DFT results

orthorhombic CuAu₅In₂ [Pmm2], +1% biaxial strain in the (010) plane
functional: DFT-PBEsol
energy relative to the unstrained cell: 1.243 meV/atom
mean in-plane stress, positive in tension: 0.864 GPa

Zn3STe2 [C222], -2.25% biaxial strain in the (001) plane, other dimensions held
functional: MACE-MPA-0 (machine-learned potential)
energy relative to the unstrained cell: 8.923 meV/atom
mean in-plane stress, positive in tension: -2.819 GPa

Cu8SnGe [P422], +0.5% uniaxial strain along [110]
functional: PET-OMat-S (machine-learned potential)
energy relative to the unstrained cell: 0.105 meV/atom
uniaxial stress, positive in tension: 0.483 GPa

trigonal ZrTiVN₃ [P3m1], -3% biaxial strain in the (11-20) plane
functional: PET-OMat-S (machine-learned potential)
energy relative to the unstrained cell: 26.40 meV/atom
mean in-plane stress, positive in tension: -14.52 GPa